DFT results

Task: estimate the DFT-PBEsol result for AgCs3O2 [Ibam].
Answer: formation energy -0.89 eV/atom

Q: What does DFT-PBEsol give for CaPb3Se4 [Cmmm]?
A: The formation energy is -0.90 eV/atom.

Q: What does r2SCAN+SOC give for ordered In0.4Ga0.6As0.8Sb0.2 [R3m]?
A: The formation energy is -0.35 eV/atom.

Q: What does DFT (LDA) give for Al3NiNb2 [R-3m]?
A: The formation energy is -0.52 eV/atom.

Q: What does DFT-PBEsol give for Ni2YGeAs [I4mm]?
A: The formation energy is -0.82 eV/atom.

Q: What does DFT-r2SCAN give for BaSrZn [P4/mmm]?
A: The formation energy is -0.13 eV/atom.

Task: estimate the DFT-PBEsol result for PdMoNbTa [F-43m].
Answer: formation energy -0.10 eV/atom

Task: estimate the DFT-PBEsol result for Li2SiSeS2 [Cc].
Answer: formation energy -1.02 eV/atom

Q: What does RPA@r2SCAN give for AlNaTe2 [R-3m]?
A: The formation energy is -0.83 eV/atom.

Q: What does revTPSS give for NiRuMo2 [P4/mmm]?
A: The formation energy is -0.02 eV/atom.

Q: What does PET-OMAD-S (machine-learned potential) give for Al7P3Bi2Sb2 [R3m]?
A: The formation energy is -0.16 eV/atom.

Q: What does BLYP give for PdNb2Zr2 [I4/mmm]?
A: The formation energy is -0.33 eV/atom.

Task: estimate the PET-OMat-S (machine-learned potential) result for GaCuPt2 [P4/mmm].
Answer: formation energy -0.47 eV/atom

Task: estimate the DFT (LDA) result for Mo2O2Br7Cl [P1] (remark: doubtful: it includes the strain energy of another functional's geometry).
Answer: formation energy -1.18 eV/atom

Q: What does PET-OMat-S (machine-learned potential) give for Si2GeSn [Cm]?
A: The formation energy is 0.19 eV/atom.

Task: estimate the MACE-MPA-0 (machine-learned potential) result for Ti3W4 [R3m].
Answer: formation energy -0.04 eV/atom

Task: estimate the optB88-vdW result for SnGe2SSeTe [Cm].
Answer: formation energy -0.34 eV/atom

Q: What does DFT (LDA) give for ScLiSSe [Cc] (remark: doubtful: it includes the strain energy of another functional's geometry)?
A: The formation energy is -1.53 eV/atom.

Q: What does DFT-HSE06 give for In3Al2N2As3 [R3m]?
A: The formation energy is -0.12 eV/atom.

Task: estimate the r2SCAN+SOC result for GaB3N4 [Pm] (remark: doubtful: it includes the strain energy of another functional's geometry).
Answer: formation energy -0.82 eV/atom

Q: What does DFT-PBEsol give for V4C3 [C2/m] (remark: doubtful: two programs disagree under PBEsol)?
A: The formation energy is -0.55 eV/atom.

Q: What does PBEsol+SOC give for LaRb2CsI6 [R3] (remark: doubtful: it includes the strain energy of another functional's geometry)?
A: The formation energy is -1.66 eV/atom.

Q: What does DFT-HSE06 give for Sc6Ni3RhCo2 [Immm]?
A: The formation energy is -0.50 eV/atom.

Q: What does TPSS give for Ba3SrHf2Se4S4 [P1] (remark: doubtful: it includes the strain energy of another functional's geometry)?
A: The formation energy is -1.86 eV/atom.

Q: What does SevenNet-l3i5 (machine-learned potential) give for Pb3CdS4 [Pmmm]?
A: The formation energy is -0.52 eV/atom.

Task: estimate the DFT-PBEsol result for ordered BeSe0.5S0.5 [Cmmm].
Answer: formation energy -0.89 eV/atom

Q: What does PET-OMAD-S (machine-learned potential) give for SrCa3Pt [Pm-3m]?
A: The formation energy is -0.42 eV/atom.

Task: estimate the DFT-PBEsol result for AlGa2B2Sb5 [R3m].
Answer: formation energy 0.23 eV/atom

Task: estimate the DFT-HSE06 result for Al5Cu [C2/m].
Answer: formation energy -0.02 eV/atom

Task: estimate the DFT-r2SCAN result for ordered Cs1.5Rb0.5PdTeSe [P1].
Answer: formation energy -1.00 eV/atom

Q: What does GAM give for GaAl6P3As4 [R3m]?
A: The formation energy is 0.04 eV/atom.

Q: What does optPBE-vdW give for HfVBr6 [P-31m]?
A: The formation energy is -1.52 eV/atom.